Simulation summary

crystal, space group, case, theory, remark, quadrupole coupling eQVzz/h of ¹⁷O [MHz], net spin on the atom (in its Voronoi cell) [electrons]
α-quartz silicon(IV) oxide, -, "Ge(Si)–C(O), charge 0, spin 1, about C1 symmetry, nucleus: O with 2 Si at 1.61 to 1.62 Å, 2.78 Å from the atom with the most spin", r2SCAN on HSE06 geometries, -, -4.92, 0.033
monoclinic HfO2, P21/c, "Li on Hf's site, charge -2, spin 1/2, about C1 symmetry, nucleus: O with 3 Hf at 2.04 to 2.18 Å, 2.73 Å from the atom with the most spin", r2SCAN on HSE06 geometries, this charge is never the stable one, 1.14, 0.049